* Ag2BeSiS4 [I-4]: HSE06 with spin-orbit coupling where it matters, at 300 K electron density-of-states effective mass (HSE06) 0.26 m_e
* AsRhS [#198], carriers: electrons: HSE06 with spin-orbit coupling where it matters, at 300 K electron density-of-states effective mass (HSE06) 5.92 m_e
* CdGe₂P₄Zn [#82], carriers: electrons: HSE06 with spin-orbit coupling where it matters, at 300 K electron density-of-states effective mass (HSE06) 0.43 m_e
* CuGaSe₃Zn [#8]: HSE06 with spin-orbit coupling where it matters, at 300 K electron density-of-states effective mass (HSE06) 0.12 m_e
* PbIn2S4 [Pnma]: HSE06 with spin-orbit coupling where it matters, at 300 K electron density-of-states effective mass (HSE06) 1.72 m_e
* Cu₂O₃Si [#36]: HSE06 with spin-orbit coupling where it matters, at 300 K electron density-of-states effective mass (HSE06) 0.73 m_e
* stannite-type CdCu₂SiTe₄: HSE06 with spin-orbit coupling where it matters, at 300 K electron density-of-states effective mass (HSE06) 0.42 m_e
* AgCuGeTe₄Zn [#82], carriers: electrons: HSE06 with spin-orbit coupling where it matters, at 300 K electron density-of-states effective mass (HSE06) 0.45 m_e
* Sr2HoNbO6 [I4/m]: DFT-HSE06 (remark: without spin-orbit coupling) electron density-of-states effective mass (HSE06) 4.84 m_e, HSE06 Fermi surface complexity factor for electrons 12.8, HSE06 electron effective mass along the lightest direction 0.56 m_e, m_e* (HSE06, heaviest direction) 1.26 m_e, smallest HSE06 direct gap between the first and second conduction bands near the band edge 0.00 eV, assured electron Fermi-surface complexity factor N_v*K* at the HSE06 level 6
* K₂O₄Zn₃ [#15]: HSE06 with spin-orbit coupling where it matters, at 300 K electron density-of-states effective mass (HSE06) 0.35 m_e
* As₃Ge₂Mg₂P [#5]: HSE06 with spin-orbit coupling where it matters, at 300 K electron density-of-states effective mass (HSE06) 0.15 m_e
* RhSbSe [P213]: HSE06 with spin-orbit coupling where it matters, at 300 K electron density-of-states effective mass (HSE06) 3.13 m_e